DFT results

When CaAgCuSi2 (I-4m2) (at 6 GPa) is calculated with HSE06 hybrid DFT (remark: without LO-TO splitting), the highest zone-center phonon frequency is 485 cm⁻¹.
We ran HSE06 hybrid DFT on niobium (Fd-3m) and found that its density of states within about 0.2 eV of the Fermi level is 0.799 states/eV per atom.
We ran r2SCAN meta-GGA on Cu3AlS4 (I-42m) (+2.25% uniaxial strain along [001], other dimensions held) and found that its mean distance to the nearest neighbour is 2.281 Å, its shortest distance from Al to its first shell of neighbours is 2.279 Å and its longest distance from Al to its first shell of neighbours is 2.279 Å.
We ran r2SCAN meta-GGA on Sr2CaI6 (P-62m) and found that its static dielectric constant is 16.
When Ag2CdGeS2Se2 (Fmm2) is calculated with r2SCAN meta-GGA (remark: without LO-TO splitting), the highest zone-center phonon frequency is 348 cm⁻¹.
When Co2Ni3Ag (P4/mmm) (-1.5% biaxial strain in the (001) plane) is calculated with DFT-LDA, the net magnetic moment is 0.9 μB per atom.
When Cd4Zn4S5Se3 (R3m) is calculated with r2SCAN meta-GGA, the lowest optical phonon at the zone centre (negative if imaginary) is 20.22 cm⁻¹.
We ran BEEF-vdW on HfCuAg (I4mm) and found that its density of states within about 0.2 eV of the Fermi level is 0.607 states/eV per atom, its mean Fermi velocity is 2.781 10⁵ m/s, its Drude plasma energy (mean over directions) is 3.212 eV, its Drude plasma energy (in the basal plane) is 3.490 eV, its Drude plasma energy (along c) is 2.565 eV and its resistivity times mean free path, ρλ (mean over directions) is 18.07 10⁻¹⁶ Ω m².
We ran DFT-LDA on AlB2-type zirconium diboride (+6.75% shear strain between [11-20] and [1-100]) and found that its density of states within about 0.2 eV of the Fermi level is 0.100 states/eV per atom, its energy relative to the unstrained cell is 38.75 meV/atom and its shear stress is 18.44 GPa.
When MgSc2O4 (Fd-3m) is calculated with HSE06 hybrid DFT, the theoretical smallest direct gap is 5.726 eV.
We ran evGW@r²SCAN on BeCdSe2 (Cm) (at 1 GPa) and found that its theoretical smallest direct gap is 3.028 eV.
We ran DFT-LDA on Hg2Zn4S3Se3 (P3m1) (+1% uniaxial strain along [0001]) and found that its energy relative to the unstrained cell is 0.643 meV/atom and its uniaxial stress, positive in tension is 1.015 GPa.